When the Nb2GaC (0001)/RbLuSe2 (0001) interface is calculated with r2SCAN+rVV10 (remark: this method failed a lab check: work of separation), the work of separation is 0.389 J m-2.

When the SrBi2Ta2O9 (100)/CaO (100) interface is calculated with r2SCAN+rVV10, the work of separation is 1.22 J m-2, the shortest interatomic distance across the interface is 2.18 Å and the interfacial dipole energy is 2.13 eV.

We ran r2SCAN+rVV10 with HSE06 band edges on GaSb (110)/BaSnO3 (100) and found that its hole barrier from GaSb into BaSnO3 is 2.62 eV and its electron barrier from BaSnO3 into GaSb is 0.647 eV.

We ran r2SCAN+rVV10 with HSE06 band edges on the TiN (100)/RbTmO2 (10-14) contact, lattice match 2 (remark: this method failed a lab check: a barrier's change between two metals on one substrate; 4f levels left out) and found that its n-type Schottky barrier height is 1.23 eV and its p-type Schottky barrier height is 3.89 eV.

We ran r2SCAN+rVV10 on the BaSiO3 (001)/tetragonal GeO2 (100) interface and found that its work of separation is 0.871 J m-2, its shortest interatomic distance across the interface is 1.93 Å and its interfacial dipole energy is -4.17 eV.

We ran r2SCAN+rVV10 on the PtAs2 (100)/AgCoO2 (10-10) interface and found that its work of separation is 0.922 J m-2, its shortest interatomic distance across the interface is 1.77 Å and its interfacial dipole energy is 0.239 eV.

When an Al0.1875Ga0.8125As0.625P0.375/InAlP (In content 56.25%) heterostructure on GaAs(001) is calculated with HSE06 with spin–orbit coupling, the electron barrier from Al0.1875Ga0.8125As0.625P0.375 into In0.5625Al0.4375P is -0.0890 eV, the hole barrier from Al0.1875Ga0.8125As0.625P0.375 into In0.5625Al0.4375P is 0.472 eV, the computed energy gap of Al0.1875Ga0.8125As0.625P0.375 is 1.82 eV and the computed energy gap of In0.5625Al0.4375P is 2.20 eV.

We ran r2SCAN+rVV10 on the Sr3BiN (100)/cubic ZnS (100) interface, lattice match 2 and found that its work of separation is 1.69 J m-2, its shortest interatomic distance across the interface is 1.90 Å and its interfacial dipole energy is -3.08 eV.